DFT results

Task: estimate the r²SCAN result for niobium substituting for titanium in titanium disilicide (No. 70) (cell axes in order of increasing length a, b, c) (remark: not checked against measurements).
Answer: ΔE_f relative to the most stable Nb site (Ti-rich limit set by E_f = 0 for a native defect) 0.00 eV, ΔE_f relative to the most stable Nb site (Si-rich limit set by E_f = 0 for a native defect) 0.00 eV and formation energy above that of the most favorable Nb site, for chemical potentials at the middle of their allowed range 0.00 eV

Task: estimate the r²SCAN result for Nb on Mo's site in MoSi2 (I4/mmm) (remark: not checked against measurements).
Answer: ΔE_f relative to the most stable Nb site (Mo-rich limit set by E_f = 0 for a native defect) 1.27 eV, ΔE_f relative to the most stable Nb site (Si-rich limit set by E_f = 0 for a native defect) 0.00 eV and formation energy above that of the most favorable Nb site, for chemical potentials at the middle of their allowed range 0.00 eV

Task: estimate the r²SCAN result for niobium substituting for aluminum in scandium trialuminide (No. 221) (remark: not checked against measurements).
Answer: ΔE_f relative to the most stable Nb site (Al-rich limit set by E_f = 0 for a native defect) 2.92 eV, ΔE_f relative to the most stable Nb site (Sc-rich limit set by E_f = 0 for a native defect) 0.00 eV and formation energy above that of the most favorable Nb site, for chemical potentials at the middle of their allowed range 1.19 eV

Task: estimate the RPBE result for niobium substituting for aluminum in nickel monoaluminide (No. 221) (remark: not checked against measurements).
Answer: ΔE_f relative to the most stable Nb site (Ni-rich limit set by E_f = 0 for a native defect) 0.00 eV, ΔE_f relative to the most stable Nb site (Al-rich limit set by E_f = 0 for a native defect) 0.00 eV and formation energy above that of the most favorable Nb site, for chemical potentials at the middle of their allowed range 0.00 eV

Task: estimate the PBEsol result for off-center Nb on Co's site in CoSi2 (Fm-3m) (remark: not checked against measurements).
Answer: ΔE_f relative to the most stable Nb site (Co-rich limit set by E_f = 0 for a native defect) 1.76 eV, ΔE_f relative to the most stable Nb site (Si-rich limit set by E_f = 0 for a native defect) 0.91 eV and formation energy above that of the most favorable Nb site, for chemical potentials at the middle of their allowed range 1.33 eV

Task: estimate the PBEsol result for niobium substituting for ruthenium in ruthenium monoaluminide (No. 221) (remark: not checked against measurements).
Answer: ΔE_f relative to the most stable Nb site (Ru-rich limit set by E_f = 0 for a native defect) 3.00 eV, ΔE_f relative to the most stable Nb site (Al-rich limit set by E_f = 0 for a native defect) 0.73 eV and formation energy above that of the most favorable Nb site, for chemical potentials at the middle of their allowed range 1.86 eV